Simulation summary

LiBaBiI3Cl3 (space group P1) by r²SCAN (remark: doubtful) → conduction-band effective mass 0.58 m_0
Mg6Zn3HgS2Te8 (space group Cm) by mBEEF → calculated VBM–CBM gap 1.0 eV
ZnO (space group I4/m), (110) surface, 5.8 Å film by HSE06 → calculated VBM–CBM gap 3.2 eV [measured: bulk ZnO (phase not stated): band gap 3.2 eV (near room temperature)]
MgCdZn2O4 (space group I-4), Cu substituting for Cd, 1 in 5 by PBEsol → total magnetic moment per cell 1 μB, maximum local spin moment 0.566 μB
Sc2AsPO6 (space group R3m) by WC → ΔEf -2.5 eV atom⁻¹
Y4AsTe3 (space group I4/mmm) by N12 → calculated VBM–CBM gap 0.0 eV
As2 Ga6 P3 Sb1 (space group Pm, No. 6), neutral vacant Ga site (site 1 of 6), 24-atom cell, from the pure elements by r²SCAN (remark: doubtful) → defect formation energy 4.0 eV
RuB2 (ruthenium diboride), slab cut parallel to the (100) plane, about 10 Å thick, with Ir for the outermost Ru by PBEsol → electron work function 5.3 eV
Li3MgRh4Zn4 (space group Cm) by r2SCAN+SOC (remark: doubtful: it includes the strain energy of another functional's geometry) → formation energy referenced to the Amm2 phases of MgRhZn and LiRhZn 15.62 meV per atom
Mo1 Ta4 W3 (space group Pmmm, No. 47), Hf-for-Ta substitution (next to 4 Mo and 4 W), 1 in 16 by OFR2 → DOS near EF (about ±0.4 eV) 0.845 states/eV per atom
Nb4 Ni9 Ti2 (space group Cm, No. 8) by TM (remark: doubtful: it includes the strain energy of another functional's geometry) → formation energy referenced to the C2/m phases of Ti2Ni3 and Nb2Ni3 1.389 meV per atom
Nb1 Si3 Ta3 (space group Cmcm, No. 63) by PBEsol → DOS near EF (about ±0.4 eV) 0.521 states/eV per atom, formation energy referenced to the I4/mmm phases of Nb4Si3 and Ta4Si3 0.632 meV per atom
(11-20) Al1 As3 Ga3 Sb1 surface (space group R3m, No. 160), 8.2 Å film by HSEsol → calculated minimum direct band gap 1.838 eV
(10-10) Al6 Co1 Ge2 surface (space group P-62m, No. 189), 11.5 Å film by SOGGA (remark: doubtful: it includes the strain energy of another functional's geometry) → specific surface energy 1.0 J/m2
BaSrPtZn (space group R3m), (11-20) surface, 6.7 Å film by r²SCAN → mean distance to the closest neighbouring atom 2.821 Å, height difference between the highest and lowest nuclei in the film 4.692 Å, shortest interatomic distance d_min 2.453 Å
Cd2 Mg1 S6 Zn3 (space group Cm, No. 8), neutral F at an interstitial site, 36-atom cell, from the pure elements by r²SCAN → defect formation energy -2.1 eV